hydroxyl-terminated α-Al2O3(0001) at a bridging OH coverage of 15.3 nm⁻², Al atom (in C2H6AlO; bonded to O and C, and to 2 O of the surface) of the adsorbed product of the step O-AlMe2* + H2O2 → O-AlMe(OMe)* + H2O (earlier: AlMe3 monomer binds at O-H and loses Me as CH4), coverage 0.73 × 10¹⁴ cm⁻² | r2SCAN+rVV10 (remark: the product may have lower forms) | Al-O bond distance 1.76 Å | Al-C bond distance 1.97 Å | minimum Al–O bond distance to the substrate 1.77 Å | maximum bond length r_max(Al–O_surf) 1.85 Å | vertical distance above the highest heavy atom of the adsorbate-free surface 1.4 Å
amorphous HfO2 surface with OH at an areal density of 6.7 nm⁻², Al atom (in C4H10AlO; bonded to O and C, and to 2 O of the surface) of the adsorbed product of the step O-H* + AlMe2(OiPr) → O-AlMe(OiPr)* + CH4, coverage 0.84 × 10¹⁴ cm⁻² | r2SCAN+rVV10 (remark: one small patch, and a learned potential made the glass; the product may have lower forms) | Al-O bond distance 1.82 Å | Al-C bond distance 1.95 Å | minimum Al–O bond distance to the substrate 1.73 Å | maximum bond length r_max(Al–O_surf) 1.84 Å | vertical distance above the highest heavy atom of the adsorbate-free surface -0.3 Å